B on Ti's site in amorphous Ti35Al15N50, mean over sites
functional: RPBE on r2SCAN geometries
remark: not checked against measurements; a learned potential made the glass; some hops differ from the host atom's; only 2 sites gave a value; sites were chosen for an easy hop of the host's atom
binding energy of the solute–V_Ti pair at neighbouring sites (positive = bound): 0.45 eV

Sb at an Ti site in a-TiN, average over sites
functional: PBEsol on r2SCAN geometries
remark: not checked against measurements; a learned potential made the glass; only 1 site gave a value; sites were chosen for an easy hop of the host's atom
binding energy of the solute–V_Ti pair at neighbouring sites (positive = bound): 0.61 eV
vacancy-mechanism activation energy referenced to Ti self-diffusion, ΔEm − Eb with Eb positive for attraction: -1.50 eV

Pd on Ti's site in amorphous Ti35Al15N50, mean over sites
functional: RPBE on r2SCAN geometries
remark: not checked against measurements; a learned potential made the glass; some hops differ from the host atom's; only 1 site gave a value; sites were chosen for an easy hop of the host's atom
binding energy of the solute–V_Ti pair at neighbouring sites (positive = bound): -0.21 eV
vacancy-mechanism activation energy referenced to Ti self-diffusion, ΔEm − Eb with Eb positive for attraction: 0.07 eV

Zn at an Ti site in a-Ti38B25N37, average over sites
functional: r²SCAN
remark: not checked against measurements; a learned potential made the glass; sites were chosen for an easy hop of the host's atom
binding energy of the solute–V_Ti pair at neighbouring sites (positive = bound): 0.30 eV

Bi at an Ti site in a-Ti47N33O20, average over sites
functional: r²SCAN
remark: not checked against measurements; a learned potential made the glass; only 2 sites gave a value; sites were chosen for an easy hop of the host's atom
binding energy of the solute–V_Ti pair at neighbouring sites (positive = bound): 0.59 eV

P at an Ti site in a-Ti42Si8N50, average over sites
functional: PBEsol on r2SCAN geometries
remark: not checked against measurements; a learned potential made the glass; some hops differ from the host atom's; sites were chosen for an easy hop of the host's atom
binding energy of the solute–V_Ti pair at neighbouring sites (positive = bound): 0.93 eV